magnesiochromite (MgCr2O4) was studied in r2SCAN+U, where its lead of the lowest order, collinear or not, over parallel spins equals 26 meV per magnetic atom.
Within r2SCAN+U, AgPb2Cu2V3O12 in I41/acd (remark: the magnetic order is undecided) is found to have a largest atomic moment of 0.75 μB, a magnetisation of 0.09 T and a lead of parallel spins over the best other order of 0.0 meV per magnetic atom.
Within r2SCAN+U, HfMoO4 in C2/m is found to have a bulk modulus of 230 GPa.
Within r2SCAN meta-GGA, a (0001)-oriented surface of Li5Cu2Al2 in P-3m1 is found to have a work function of 2.70 eV.
Within G0W0@r2SCAN, Cu3SeS2 in Imm2 (start: r²SCAN) is found to have a lifetime of holes at 2 eV by G0W0 of 2.2 fs, an inelastic mean free path of holes at 2 eV by G0W0 of 0.5 nm and an inelastic mean free path of electrons at 5 eV by G0W0 of 4.5 nm.
Within r2SCAN meta-GGA, TiBeSi in Pnma (spin-orbit: if heavy) is found to have a phonon-limited resistivity at 300 K along the best direction in r2SCAN, with any correction for spin-orbit coupling of 17.63 μΩ cm, a ratio of the highest to the lowest resistivity by direction in r2SCAN, with any correction for spin-orbit coupling of 1.47, a phonon-limited resistivity at 77 K by Ziman's formula in r2SCAN, with any correction for spin-orbit coupling of 1.48 μΩ cm, a rise of the phonon-limited resistivity with temperature at 300 K of 0.445 % per K, a Drude lifetime of the electrons at 300 K in r2SCAN, with any correction for spin-orbit coupling of 24.2 fs and a plasma energy in r2SCAN, with any correction for spin-orbit coupling of 3.00 eV.
TlRaO3 in I4/mcm was studied in r2SCAN, quasi-harmonic to first order, where its mean linear thermal expansion at 300 K by r2SCAN equals 18.8 10⁻⁶/K, its mean Grüneisen parameter at 300 K by r2SCAN equals 2.24 and its thermal pressure coefficient at 300 K by r2SCAN equals 5.14 MPa/K.
Within r2SCAN+U, LiFe2AlRh2O8 in P43212 is found to have a shear modulus of 72 GPa and a Young's modulus of 192 GPa.
BiGeSe3 in R3m was studied in r2SCAN+rVV10, where its density equals 6.79 g/cm³, its energy above competing phases equals 114 meV/atom, its cohesive energy equals 3.19 eV/atom and its states at Fermi level equals 0.57 per eV per atom.
Within r2SCAN meta-GGA, zinc-blende GaAs in F-43m is found to have a hydrostatic piezoelectric coefficient of 0.0 pC/N, a largest piezoelectric shear coefficient of 4.0 pC/N and a largest coupling of a shear thickness vibration of 0.8 %.
RhVO4 in P21 (no spin) was studied in r2SCAN+U, where its volume equals 10.0 Å³/atom.
Within r2SCAN meta-GGA, Zr4AlN2 in Cmcm is found to have a formation energy of -1.29 eV/atom.
A (100)-oriented surface of TaNiB2 in C2/m (spin-restricted) was studied in DFT (PBEsol), where its surface energy equals 2.84 J/m2.
Within r2SCAN+rVV10, In4AsP3 in P-43m (temperature: 300) is found to have a lattice thermal conductivity along c at 300 K by the Boltzmann equation in r2SCAN of 40.76 W/(m K).
K18Pr16Se3S32 in P2 (gap: own, wavelength: 589, thickness: 500) was studied in r2SCAN+rVV10 (remark: 4f levels left out), where its calculated height of the onset of absorption above the band gap equals 0.84 eV, its calculated Kane energy of the transition across the least direct gap equals 0.31 eV, its refractive index at 589 nm equals 2.47 and its birefringence at 589 nm equals 0.269.
Within r2SCAN meta-GGA, BiCuO2 in P21/m (remark: with spin-orbit coupling) is found to have an energy above competing phases of 53 meV/atom.